Mo₂B₃ (No. 44) by SevenNet-l3i5 (machine-learned potential) → G_Hill 127.8 GPa, Hill Young's modulus EH 335.9 GPa, VRH Poisson's ratio 0.315, longitudinal sound speed in the polycrystalline material 7.922 km/s, polycrystalline transverse sound velocity 4.120 km/s, θD^el 639.3 K